{"compound": "monolayer GaSe-type GaTe on a polar monolayer of α-In2Se3", "system": "1×1 on 1×1 cells, the polar layer strained to fit, the polar layer's dipole towards GaSe-type GaTe, which lies on its fourfold side", "method": "HSE06-D3(BJ) on r2SCAN+rVV10 geometries", "remark": "not checked against measurements", "electrostatic potential jump across the slab, top minus bottom vacuum [V]": 1.436}
{"compound": "1L-PtS2 on polar 1L α-In2Se3", "system": "2×2 on √3×√3 cells, rotated by 30°, the polar layer strained to fit, the polar layer's dipole away from PtS2, which lies on its sixfold side", "method": "HSE06-D3(BJ) on r2SCAN+rVV10 geometries", "remark": "not checked against measurements", "electrostatic potential jump across the slab, top minus bottom vacuum [V]": -1.379}
{"compound": "vertical stack of monolayer PtS2 (top) and polar monolayer CuInP2S6 (bottom)", "system": "√3×√3 on 1×1 cells, rotated by 30°, the polar layer strained to fit, the polar layer's dipole towards PtS2, which lies on its side with the Cu", "method": "HSE06-D3(BJ) on r2SCAN+rVV10 geometries", "remark": "not checked against measurements", "electrostatic potential jump across the slab, top minus bottom vacuum [V]": 0.513}
{"compound": "monolayer MoS2 on a polar monolayer of CuInP2Se6", "system": "2×2 on 1×1 cells, the polar layer strained to fit, the polar layer's dipole away from MoS2, which lies on its side without the Cu", "method": "HSE06-D3(BJ) on r2SCAN+rVV10 geometries", "remark": "not checked against measurements", "electrostatic potential jump across the slab, top minus bottom vacuum [V]": -0.414}